Calculated properties

## Tl4TbTe5 (R-3m)
r2SCAN+rVV10 results
remark: 4f levels left out
calculated E_gap: 0.00 eV

## RhBS2 (I-42d, No. 122)
HSE06 results
calculated E_gap: 0.00 eV